{"formula": "Mn2NH", "sg": "#166", "case": "neutral vacant H site, 28-atom cell, from the pure elements", "xc": "PET-OMat-S (machine-learned potential)", "formation enthalpy [eV]": 0.14}
{"formula": "K2NaNb3O9", "sg": "#156", "case": "neutral Cu interstitial, 30-atom cell, from the pure elements", "xc": "DFT-PBE", "formation enthalpy [eV]": 2.96}
{"formula": "ordered In0.8Ga0.2Sb", "sg": "#160", "case": "neutral interstitial Ga, 30-atom cell, from the pure elements", "xc": "PET-OMAD-S (machine-learned potential)", "formation enthalpy [eV]": 0.86}
{"formula": "zinc-blende AlAs", "sg": "F-43m", "case": "neutral Al vacancy, 32-atom cell, As-rich", "xc": "PBE+D3(BJ)", "remark": "doubtful: it includes the strain energy of another functional's geometry", "formation enthalpy [eV]": 3.43}
{"formula": "TiNbCN", "sg": "#187", "case": "neutral vacant Nb site (next to 5 C), 36-atom cell, from the pure elements", "xc": "r2SCAN+rVV10", "formation enthalpy [eV]": 4.70}
{"formula": "Sc2AlN3", "sg": "#71", "case": "neutral vacant N site (site 1 of 2), 30-atom cell, from the pure elements", "xc": "DFT-PBE", "formation enthalpy [eV]": 3.12}
{"formula": "ordered W0.5Mo0.5Te2", "sg": "#187", "case": "neutral Te-on-Mo antisite defect, 24-atom cell, from the pure elements", "xc": "PET-MAD-S 1.6 (machine-learned potential)", "remark": "doubtful: it includes the strain energy of another functional's geometry", "formation enthalpy [eV]": 3.61}
{"formula": "SrLaGaO4 (strontium lanthanum gallate)", "sg": "#107", "case": "neutral Sr-on-La antisite defect, 35-atom cell, from the pure elements", "xc": "DFT-PBEsol", "formation enthalpy [eV]": 3.45}
{"formula": "Heusler Co2MnGa", "case": "neutral vacant Co site, 32-atom cell, from the pure elements", "xc": "DFT-PBEsol", "formation enthalpy [eV]": 1.23}
{"formula": "NbW2Si6", "sg": "C222", "case": "neutral Si-on-W antisite, 36-atom cell, from the pure elements", "xc": "DFT-PBEsol", "formation enthalpy [eV]": 4.04}
{"formula": "Ga3PAsSb", "sg": "#156", "case": "neutral As-on-P antisite defect, 24-atom cell, from the pure elements", "xc": "DFT (LDA)", "formation enthalpy [eV]": 0.05}
{"formula": "altaite (lead(II) telluride)", "case": "neutral Te-on-Pb antisite defect, 32-atom cell, Te-rich", "xc": "MACE-MPA-0 (machine-learned potential)", "formation enthalpy [eV]": 0.66}
{"formula": "Ag2Cu2Al", "sg": "#107", "case": "neutral Al-on-Cu antisite defect (13-fold site), 25-atom cell, from the pure elements", "xc": "DFT-PBEsol", "formation enthalpy [eV]": -0.73}
{"formula": "Cu2AlGaSe4", "sg": "#82", "case": "neutral Cu-on-Al antisite defect, 40-atom cell, from the pure elements", "xc": "MACE-MPA-0+D3(BJ) (machine-learned potential)", "formation enthalpy [eV]": 1.85}
{"formula": "HfSnSSe3", "sg": "#156", "case": "neutral Se-on-Sn antisite defect, 24-atom cell, from the pure elements", "xc": "SCAN", "remark": "doubtful: it includes the strain energy of another functional's geometry", "formation enthalpy [eV]": 1.95}
{"formula": "AlB2-type YB2", "sg": "P6/mmm", "case": "neutral O interstitial, 24-atom cell, Y-rich", "xc": "DFT-PBE", "formation enthalpy [eV]": -2.00}
{"formula": "Tl3NbS2Se2", "sg": "#42", "case": "neutral S-on-Tl antisite defect (6-fold site), 32-atom cell, from the pure elements", "xc": "DFT-PBE", "formation enthalpy [eV]": 1.59}
{"formula": "SrAl4", "sg": "#139", "case": "neutral N interstitial, 25-atom cell, Sr-rich", "xc": "PBEsol+D3(BJ)", "remark": "doubtful: it includes the strain energy of another functional's geometry", "formation enthalpy [eV]": -1.19}
{"formula": "CaGa2P2", "sg": "P63/mmc", "case": "neutral Ca vacancy, 30-atom cell, from the pure elements", "xc": "DFT-PBE", "formation enthalpy [eV]": 3.32}
{"formula": "monoclinic scandium(III) oxide", "case": "neutral interstitial O, 30-atom cell, O-rich", "xc": "SevenNet-0 (machine-learned potential)", "formation enthalpy [eV]": 1.77}
{"formula": "InGaAl2N4", "sg": "#6", "case": "neutral Ga-on-Al antisite defect (site 1 of 2), 32-atom cell, from the pure elements", "xc": "DFT-r2SCAN", "remark": "doubtful: it includes the strain energy of another functional's geometry", "formation enthalpy [eV]": 2.07}
{"formula": "ZnO", "sg": "P42/mnm", "case": "neutral O vacancy, under +3% of biaxial strain in the (001) plane, 32-atom cell, O-rich", "xc": "PBE+D3(BJ)", "remark": "doubtful: it includes the strain energy of another functional's geometry", "formation enthalpy [eV]": 4.36}
{"formula": "BaSrTi2O6", "sg": "P4mm", "case": "neutral Ba vacancy, 40-atom cell, from the pure elements", "xc": "LAK", "remark": "doubtful: it includes the strain energy of another functional's geometry", "formation enthalpy [eV]": 9.23}
{"formula": "InCu7O4", "sg": "C2/m", "case": "neutral Cu vacancy (site 2 of 4), 24-atom cell, from the pure elements", "xc": "DFT-r2SCAN", "formation enthalpy [eV]": 0.52}